Computed values

GeO2 (amorphous), reaction Ge-O + HF → Ge-F + H-O of one molecule with one Ge-O bond, at one 1.76 Å bond picked for a low transition state, with the attacked Ge bonded to 4 O, and the leaving O to 2 Ge at an angle of 110° to the bond by PBE0-D3(BJ) on r2SCAN+rVV10 geometries (remark: a learned potential made the glass; the attacked bond doesn't fully break) => calculated gamma-point energy gap of the simulation cell at the TS geometry 5.92 eV, calculated supercell band gap at Γ in the product state 5.90 eV
InGaZnO4 (amorphous), reaction Zn-O + HF → Zn-F + H-O of one molecule with one Zn-O bond, at one 2.08 Å bond picked as typical, with the attacked Zn bonded to 5 O, and the leaving O to 3 Zn and 1 In at angles of 86°, 110° and 116° to the bond by PBE0-D3(BJ) on r2SCAN+rVV10 geometries (remark: a learned potential made the glass) => calculated electronic gap of the cell at k = 0 before the gas molecule enters 3.24 eV
amorphous SiBCN with 8% H (modelled as Si28B24N54C8H10), reaction Si-C + H2O → Si-OH + H-C of one molecule with one Si-C bond, at one 1.9 Å bond picked as typical, with the attacked Si bonded to 2 N and 2 C, and the leaving C to 2 B and 2 Si at angles of 95°, 115° and 130° to the bond by PBE0-D3(BJ) on r2SCAN+rVV10 geometries (remark: the glass is a bond-switching model; this glass's gap and easiest reactions may be those of defects; the attacked bond doesn't fully break) => calculated gamma-point energy gap of the simulation cell at the TS geometry 4.06 eV, calculated supercell band gap at Γ in the product state 4.02 eV
hydrogenated amorphous silicon nitride (SiN:H) with 20% H (modelled as Si44N62H26), reaction Si-N + HBr → Si-Br + H-N of one molecule with one Si-N bond, at one 1.74 Å bond picked for a low transition state, with the attacked Si bonded to 4 N, and the leaving N to 1 H and 2 Si at angles of 115° and 124° to the bond by PBE0-D3(BJ) on r2SCAN+rVV10 geometries (remark: the glass is a bond-switching model; the molecule falls apart with no barrier; the attacked bond doesn't fully break) => calculated supercell band gap at Γ in the product state 5.61 eV